Simulation summary

formula  functional  remark  E_c − E_F at the interface [eV]  E_F − E_v at the interface [eV]  experiment
I-4 Zr3Te(101) on Fd-3m C(110), fit 2  r2SCAN+rVV10 with HSE06 band edges  this method failed a lab check: a barrier's change between two metals on one substrate  4.34  0.963  -
Fm-3m Pt(111) on P63mc ZnS(0001)A [4H polytype]  r2SCAN+rVV10 with HSE06 band edges  this method failed a lab check: a barrier's change between two metals on one substrate  2.30  1.14  Pt on ZnS: Schottky barrier for electrons = 1.84 eV (300 K)